Computed values

compound  space group  theory  result
intermetallic SrMg8Ag4  I4/mmm, no. 139  r2SCAN meta-GGA  avg. Bader vol. (Sr) 21.3 Å³; avg. Bader vol. (Mg) 11.7 Å³; avg. Bader vol. (Ag) 41.4 Å³
intermetallic Sr2PdZn4Ga3  P-4m2, no. 115  r2SCAN meta-GGA  avg. Bader vol. (Sr) 19.0 Å³; avg. Bader vol. (Pd) 22.9 Å³; avg. Bader vol. (Zn) 18.4 Å³; avg. Bader vol. (Ga) 21.9 Å³
Rb2YbBr4  I4/mmm  r2SCAN+rVV10  avg. Bader vol. (Rb) 31.3 Å³; avg. Bader vol. (Yb) 16.0 Å³; avg. Bader vol. (Br) 43.5 Å³
intermetallic Mg2ZrPt3  P-3m1, no. 164  r2SCAN meta-GGA  avg. Bader vol. (Mg) 5.3 Å³; avg. Bader vol. (Zr) 12.3 Å³; avg. Bader vol. (Pt) 26.0 Å³
intermetallic VPd6Au5  Immm, no. 71  r2SCAN meta-GGA  avg. Bader vol. (V) 10.3 Å³; avg. Bader vol. (Pd) 15.5 Å³; avg. Bader vol. (Au) 17.5 Å³
intermetallic Y4Au5In  P4/mmm, no. 123  r2SCAN meta-GGA  avg. Bader vol. (Y) 15.3 Å³; avg. Bader vol. (Au) 28.7 Å³; avg. Bader vol. (In) 20.5 Å³
Bi3La6Sb2Te  C2/m, no. 12  r2SCAN+rVV10  avg. Bader vol. (La) 24.9 Å³; avg. Bader vol. (Bi) 46.6 Å³; avg. Bader vol. (Sb) 45.6 Å³; avg. Bader vol. (Te) 44.3 Å³
NpH2Br8  C2/m, no. 12  r2SCAN+rVV10  avg. Bader vol. (Np) 17.5 Å³; avg. Bader vol. (H) 5.4 Å³; avg. Bader vol. (Br) 37.5 Å³
Sr2PtGa3  Pmm2  r2SCAN meta-GGA  avg. Bader vol. (Sr) 19.9 Å³; avg. Bader vol. (Pt) 32.4 Å³; avg. Bader vol. (Ga) 25.7 Å³
intermetallic SrPt2Zn2  I4/mmm, no. 139  r2SCAN meta-GGA  avg. Bader vol. (Sr) 17.9 Å³; avg. Bader vol. (Pt) 23.5 Å³; avg. Bader vol. (Zn) 15.4 Å³
La2Ru2Cu  C2/c  r2SCAN meta-GGA  avg. Bader vol. (La) 21.9 Å³; avg. Bader vol. (Ru) 22.1 Å³; avg. Bader vol. (Cu) 17.9 Å³
zirconium vanadium oxide (ZrVO4)  P21/c, no. 14  r2SCAN+U  avg. Bader vol. (Zr) 10.0 Å³; avg. Bader vol. (V) 7.0 Å³; avg. Bader vol. (O) 12.7 Å³
intermetallic Ti3Co  Cmcm, no. 63  r2SCAN meta-GGA  avg. Bader vol. (Ti) 13.9 Å³; avg. Bader vol. (Co) 19.8 Å³
lanthanum manganese fluoride (LaMnF5)  C2/c, no. 15  r2SCAN+U  avg. Bader vol. (La) 18.9 Å³; avg. Bader vol. (Mn) 10.3 Å³; avg. Bader vol. (F) 17.4 Å³
intermetallic SmRh  Pm-3m, no. 221  r2SCAN meta-GGA  avg. Bader vol. (Sm) 17.6 Å³; avg. Bader vol. (Rh) 24.4 Å³
Fe3RbP3O8F6  C2/c, no. 15  r2SCAN+U  avg. Bader vol. (Rb) 25.8 Å³; avg. Bader vol. (Fe) 9.9 Å³; avg. Bader vol. (P) 2.9 Å³; avg. Bader vol. (O) 16.4 Å³; avg. Bader vol. (F) 15.4 Å³
C14H9CuNO5  P21, no. 4  r2SCAN+rVV10  avg. Bader vol. (N) 11.4 Å³; avg. Bader vol. (H) 5.8 Å³; avg. Bader vol. (Cu) 11.1 Å³; avg. Bader vol. (C) 9.2 Å³; avg. Bader vol. (O) 15.4 Å³
Ba2Sr2Pt  P4/mmm  r2SCAN meta-GGA  avg. Bader vol. (Ba) 40.3 Å³; avg. Bader vol. (Sr) 57.5 Å³; avg. Bader vol. (Pt) 48.2 Å³
Heusler InPd2Er  -  r2SCAN meta-GGA  avg. Bader vol. (Er) 14.5 Å³; avg. Bader vol. (Pd) 20.9 Å³; avg. Bader vol. (In) 18.7 Å³
intermetallic MgVZn6  P4/mmm, no. 123  r2SCAN meta-GGA  avg. Bader vol. (Mg) 5.7 Å³; avg. Bader vol. (V) 12.2 Å³; avg. Bader vol. (Zn) 16.8 Å³
intermetallic Ni5PtZn6  Cmmm, no. 65  r2SCAN meta-GGA  avg. Bader vol. (Ni) 12.1 Å³; avg. Bader vol. (Pt) 18.3 Å³; avg. Bader vol. (Zn) 11.0 Å³
cesium tetrabromopalladate  P4/mmm, no. 123  r2SCAN+rVV10  avg. Bader vol. (Cs) 38.1 Å³; avg. Bader vol. (Pd) 25.8 Å³; avg. Bader vol. (Br) 38.9 Å³
potassium strontium uranium bromide (KSrUBr6)  P-31c, no. 163  r2SCAN+U  avg. Bader vol. (K) 23.5 Å³; avg. Bader vol. (Sr) 19.8 Å³; avg. Bader vol. (U) 22.9 Å³; avg. Bader vol. (Br) 46.4 Å³
K3NdP2O8  P21/m, no. 11  r2SCAN meta-GGA  avg. Bader vol. (K) 18.1 Å³; avg. Bader vol. (Nd) 16.2 Å³; avg. Bader vol. (P) 2.8 Å³; avg. Bader vol. (O) 15.6 Å³